Simulation summary

[r2SCAN-D4/SMD//B3LYP-D4 with no outer waters] reaction of [CrO₂(O₂)(H₂O)] with H₂O₂ in water to give [CrO(O₂)₂(H₂O)] and H₂O, ligand, in any protonation state: peroxide (remark: not checked against measurements, and ωB97M-V/SMD's mean absolute error on binding constants is 8.1 log units): logarithmic equilibrium constant log K at 25 °C = 7.6
[r2SCAN+rVV10] V_O at the 180° (100) domain wall in orthorhombic Pca2_1 ZrO₂, with the tetragonal pattern reversed and the polar layers in register, charge +2, defect at (0.25, 0.75, 0.25) of the non-polar parent's cell, 3-fold O site, one defect per 51 Å² of wall, wall moving with oxygen crossing the cation plane (remark: not checked against measurements): domain-wall motion barrier without the defect, for the same wall area = 0.077 eV
[PBEsol at r2SCAN's lattice] β-Si₃N₄ in #176, (P_Si–Hᵢ) defect complex, charge 0, Cs symmetry, local vibrational mode: the 2nd highest of 3 (remark: may lie within the host's longitudinal optical band): wave number within the harmonic approximation = 1119 cm⁻¹
[a collision-limit estimate on PBE0-D3(BJ)] gas-phase reaction NF2Cl → NF2 + Cl (remark: not checked against measurements): log₁₀ of the upper-bound high-pressure-limit rate coefficient in s⁻¹ at 200 °C = 1.3, log₁₀ of the upper-bound high-pressure-limit rate coefficient in s⁻¹ at 300 °C = 4.0, log₁₀ of the upper-bound high-pressure-limit rate coefficient in s⁻¹ at 400 °C = 5.8
[ωB97X-D3(BJ)] gaseous Ga(AsH3)⁺, singlet, cation of: (arsine)gallium: R_Ga–As = 2.845 angstrom
[RPBE ΔSCF on r2SCAN+rVV10 geometries] bare Pnma-NiSi(010) (shortest cell edge along b), Cl atom (in Cl2Sn; bonded to Sn, and to Ni of the surface) of reacted SnCl4 (split into Cl2Sn (on Ni and Si) and 2 × Cl (on Si)), adsorbed at an areal density of 0.89/nm² (remark: its lab check passed, but had no case like this; the thin slab distorts; the surface is metastable, as it has a lower form; other products may be lower): chlorine 2p3/2 electron binding energy below the Fermi level after calibration against a single experimental peak = 198.09 eV
[HSE06 + Boltzmann transport with a constant mean free path] SrIn4 in I4/mmm, r2SCAN structure (remark: the same calculation in r2SCAN missed its lab check; so anisotropic that a polycrystal's value can lie far from the mean): apparent carrier concentration from the magnitude of the mean Hall coefficient at 295 K = 0.862 ×10²² cm⁻³, ratio of Hall mobility to mean free path (in nm) at 295 K = 2.53 cm² V⁻¹ s⁻¹
[a mean-field microkinetic model on rev-vdW-DF2 (worse than guessing on published processes)] thermal ALD of Mo on Mo(110) from Mo(PhEt)2, then O3, then H2, doses: 10 Pa for 2 s then 100 Pa for 10 s then 100 Pa for 10 s, with 5 s purges, PhEt: ethylbenzene (remark: this model missed its lab check; the model has no sink for the precursor's carbon, so any that stays limits growth; no sign that the precursor is stable; saturation is unsure, as dense layers rebuild the surface; rests on which adsorbates are assumed to crowd each other; the precursor may go on decomposing, so the real window may end far lower; the film may be impure; by-products leave only because the model's crowding weakens their binding): upper temperature limit of the ALD window (scanned from 50 to 400 °C) = 400 °C
[PW6B95-D3(BJ)//ωB97X-D3(BJ)] Rh(CH₂CHCH₂)(CO)₂ + AlCl₃ → RhCl(CO)₂ + Al(CH₂CHCH₂)Cl₂ (gas-phase ligand exchange) (remark: not checked against measurements): enthalpy change of the reaction at 298 K = 160.9 kJ/mol
[r2SCAN on r2SCAN+rVV10 geometries] Hf_Nb defect at the (112̄0) 180° domain wall in R3c LiNbO₃, Y-type domain wall, defect charge -1, position (0, 0, 0) referred to the paraelectric parent's rhombohedral cell, one defect per 82 Å² in the wall plane (remark: not checked against measurements): domain-wall motion barrier without the defect, for the same wall area = 0.214 eV
[DD-r2SCAN] β-Ga₂O₃, point defect As_O, O site surrounded by 3 Ga atoms averaging 1.91 Å away, m_tot(q = +1) = 0 μB, m_tot(q = 0) = 1 μB, q = +1 not in its ground-state configuration (remark: a lower electronic state was found; one charge is never the lowest (negative U); one vibration describes it poorly; from an extrapolated curve; such values missed their lab check): mean number of phonons emitted (Huang–Rhys factor) on relaxing in charge state 0 from the charge +1 geometry = 57
[r2SCAN meta-GGA] hexagonal Ru in #194, self-supporting film (orientation (101̄0), thickness 1.17 nm), thickness 10 atomic layers, two Ru-terminated surfaces, each cut 0.78 Å above the underlying layer, T = 300 K, I ∥ [0001] (remark: not checked against measurements; magnetic here, unlike the bulk, perhaps spuriously; functionals differ widely on its moments): ballistic-limit G/W = 16.2 G₀/nm, Sharvin conductance per unit cross section GSh/A = 1.07 ×10¹⁵ S/m², ratio of ballistic conductance per cross-sectional area to that of the bulk = 0.639, conductivity ratio σ/σ_bulk assuming equal, constant relaxation times = 0.382, majority-spin fraction of the ballistic conductance = 53 %
[HSE06 on r2SCAN geometries] amorphous In-Ga-Zn oxide (In:Ga:Zn = 1:3:6), interstitial H (charge 0; as H on metal; nearest metals Zn at 1.8 Å, Zn at 1.8 Å, Ga at 2.4 Å, Ga at 2.7 Å and Zn at 3.0 Å) (remark: not checked against measurements; a learned potential made the glass; the structure isn't a minimum in HSE06; this form is never the stable one in HSE06): RMS field spread σB of the whole In, Ga and H EPR hyperfine pattern about its center of gravity = 17.0 mT, rms EPR linewidth ΔB_rms (whole pattern, In, Ga and H hyperfine structure, top-contributing nucleus left out) = 1.6 mT, fractional spin participation ratio in a supercell of approximately 150 atoms = 0.038
[DLPNO-CCSD(T)/CBS//B3LYP-D4 plus ωB97M-V/SMD solvation] Si-Si bond oxidation in an aqueous medium with HO₂⁻ as the oxidant (silicon represented by a Si(SiH₃)(OH)F-SiH₃ cluster), with 3 extra water molecules treated explicitly, 1 mol L⁻¹ etchant, oxidation via a multistep mechanism (remark: this method missed its lab check): largest free energy barrier at 25 °C measured from the reactants or any preceding minimum = 51.2 kJ/mol, log10 of the pseudo-first-order Eyring rate constant per bond in s⁻¹ at 25 °C and 1 mol/L etchant = 3.8
[r2SCAN meta-GGA] wurtzite AlN with Be on 25% of the cation sites and Si on 25% of the cation sites, stress-free, one quasi-random Al24Be12Si12N48 cell, single domain (remark: not checked against measurements): piezoelectric coefficient e33 = 1.03 C/m2, piezoelectric coefficient e31 = -0.30 C/m2, piezoelectric coefficient e15 = -0.13 C/m2, piezoelectric stress constant e31,f of a clamped thin film = -0.55 C/m2
[B2GP-PLYP-D3(BJ)//ωB97X-D3(BJ)] gas-phase ion-pair formation e⁻ + SiMeI → SiMe⁺ + I⁻ + e⁻ (remark: not checked against measurements): 0 K thermochemical threshold energy = 7.10 eV